Simulation summary

formula	space group	case	method	bulk modulus [GPa]
MoW	P4/mmm	3 + 3 superlattice	r²SCAN	295
Ta2Mo3W3	Pmmm	1 + 1 superlattice	GGA-PBEsol	279
MnCoFe2	#123	(1,1) superlattice	MEAM (force field)	181
Hg5ZnSe2Te4	#156	-	Stillinger-Weber (force field)	48